Within DD-PBE0 on HSE06 geometries, S on O's site next to S on O's site in monoclinic HfO2 (P21/c) (charge +1, spin 1/2, on the O site with 3 Hf at a mean 2.08 Å and the O site with 3 Hf at a mean 2.08 Å, about C1 symmetry, nucleus: S with 3 Hf at 2.42 to 2.60 Å, 1 S at 2.54 Å and 4 O at 2.60 to 2.78 Å, part of the defect and with the most spin) (remark: this charge is never the stable one; the isotropic part lacks core polarization) is found to have an A_iso(³³S) of 22.0 MHz and a b(³³S) [A∥ = a + 2b] of 53.6 MHz.